First-principles data

With r2SCAN+U, we obtain for Tl2SrUBr8 [P-1] a site-resolved magnetic moment (U) of 1.96 μ_B. With r2SCAN, we obtain for Mn2TiSi [Fm-3m] a site-resolved magnetic moment (Mn) of 1.33 μ_B, a site-resolved magnetic moment (Ti) of -0.51 μ_B and a site-resolved magnetic moment (Si) of -0.06 μ_B. With r2SCAN+U, we obtain for KPuSnCl6 [P42nm] a site-resolved magnetic moment (Pu) of 4.72 μ_B. With r2SCAN+U, we obtain for Mn8PoO16 [P-1] a site-resolved magnetic moment (Po) of -0.05 μ_B.